MoNiN2 in No. 160 by r2SCAN meta-GGA → ρ 8.05 g cm⁻³, E_compound − E_competing phases 33 meV/atom, cohesive energy 5.26 eV per atom, electronic density of states at the Fermi level N(EF) 0.01 per eV per atom
NiMn5Ti4Ge2 in No. 38 by r2SCAN meta-GGA → ρ 6.55 g cm⁻³, E_compound − E_competing phases 47 meV/atom, cohesive energy 4.30 eV per atom, electronic density of states at the Fermi level N(EF) 0.37 per eV per atom